Calculated properties

According to r²SCAN, SrRu2P2 [No. 139] (after r2SCAN structural relaxation) has a specific Sharvin conductance, (001) plane of 0.300 ×10¹⁵ S/m², a specific Sharvin conductance, (100) plane of 0.381 ×10¹⁵ S/m², a specific Sharvin conductance, (110) plane of 0.374 ×10¹⁵ S/m², a specific Sharvin conductance, (101) plane of 0.383 ×10¹⁵ S/m² and a specific Sharvin conductance, (111) plane of 0.372 ×10¹⁵ S/m².
At the GGA-PBEsol level, the interfacial boron interstitial in coincidence-matched Al3Sc(111)/TiN(111) with the TiN slab terminated by Ti (1 solute per 0.87 nm², 1:4 surface unit cell match, twist angle 0°, TiN strain -3.4% and -3.4%) (remark: the same calculation in r2SCAN missed its lab check; an idealized interface, with no sites tried inside the TiN; the conductor would break within itself first) shows an effect of solute on work of separation, per solute atom, Rice-Wang (positive = cohesion-enhancing, negative = embrittling), Al3Sc-side fracture surface carrying the solute of -0.27 eV.
At the PBEsol (partly with r2SCAN force constants) + T-matrix level, an Au-on-Al substitution in alpha-aluminium oxide [No. 167] (q = -2, with off-site relaxation of the gold atom) (remark: not checked against measurements; the defect's scattering is probably a little low; a weak resonance can come from the cell's size) shows a frequency of resonant phonon scattering of 2.3 THz.
At the B2GP-PLYP-D3(BJ)//ωB97X-D3(BJ) level, the gas-phase dissociative ionization e⁻ + Se(vinyl)2 → Se(vinyl) + C2H3⁺ + 2 e⁻ (remark: not checked against measurements) shows a thermochemical threshold at 0 K of 11.61 eV.
According to r2SCAN+rVV10, aluminum (110) surface, bare before adsorption, with 8.9 × 10¹⁴ F atoms/cm² adsorbed (0.90 nm² surface cell) (remark: a rebuilt layer, which a real surface needn't reach) has a ⟨Q_Bader⟩ for added F bound to 2 Al, the highest of which is more than 0.6 Å above it of -0.95 e and an average d(F–Al) (added F bound to 2 Al, one or more of which sit over 0.6 Å above it) of 1.815 Å.
According to r2SCAN+rVV10, wurtzite GaN with Lu on 8.33% of the cation sites ((0001) film at -2% biaxial strain, one quasi-random Ga44Lu4N48 cell, uniform polarization reversal through the layered hexagonal structure) has an anion switching displacement relative to the cations (mean) of 1.342 Å and an effective anion charge averaged over the switching path of -2.91 e.
According to rev-vdW-DF2, the band of the Hf-O stretch of OH bonded to two Hf (mixed with the skeletal bend at Hf bonded to two Cl and four O; one mode per cell) at the reacting site after the step O-HfCl3* + H2O → O-HfCl2(OH)* + HCl (earlier: HfCl4 binds at O-H and loses Cl as HCl) on hydroxylated monoclinic HfO2(-111), with 2.3 terminal OH and 2.3 bridging OH per nm² (1.3 nm² cell) (remark: such values missed their lab check in r2SCAN+rVV10; the product may have lower forms; less sure, as it couples to atoms that were held) has a harmonic normal-mode frequency of 420 cm⁻¹.
At the r²SCAN level, ε1-copper germanide (DFT-r2SCAN optimised structure, a_0 < c_0 < b_0) shows a specific Sharvin conductance, (001) plane of 0.706 ×10¹⁵ S/m², a specific Sharvin conductance, (100) plane of 0.811 ×10¹⁵ S/m², a specific Sharvin conductance, (010) plane of 0.810 ×10¹⁵ S/m², a specific Sharvin conductance, (110) plane of 0.838 ×10¹⁵ S/m², a specific Sharvin conductance, (101) plane of 0.797 ×10¹⁵ S/m² and a specific Sharvin conductance, (011) plane of 0.748 ×10¹⁵ S/m².
According to r²SCAN, Hf0.5Zr0.5O2 + 3.12 at.% Sc + 3.12 at.% Ta (cation basis), orthorhombic Pbca, antipolar (fully relaxed, single Hf15Zr15ScTaO64 SQS) (remark: not checked against measurements) has a theoretical energy gap (counting any defect levels) of 4.20 eV.
According to LAK + Boltzmann transport with a constant mean free path, LaRh3Si2 [Imma] (r2SCAN structure, axes c < a < b) (remark: the same calculation in r2SCAN missed its lab check; so anisotropic that a polycrystal's value can lie far from the mean) has an apparent carrier concentration from the magnitude of the mean Hall coefficient at 295 K of 0.290 ×10²² cm⁻³ and a Hall mobility at 295 K divided by the mean free path in nm of 5.28 cm²/(V s).
At the RPBE//rev-vdW-DF2 level, Mo(cyclo[CCHCHCHCH]) adsorbed on Si-terminated tetragonal MoSi2(112) (remark: the same calculation in rev-vdW-DF2 missed its lab check) shows a formation energy with Mo(s), CH4(g) and H2(g) as reference states of 5.21 eV.
At the RPBE on rescaled r2SCAN geometries level, interstitial C in Cu (copper) [No. 225] (p(CH4) = p(H2) = 1 bar, assuming no compound formation) (remark: the same calculation in r2SCAN missed its lab check on heats of solution) shows a log10 of the carbon solubility (atoms per host atom) at 100 °C of -43.6, a log10 of the carbon solubility (atoms per host atom) at 400 °C of -21.9 and a log10 of the carbon solubility (atoms per host atom) at 800 °C of -11.5.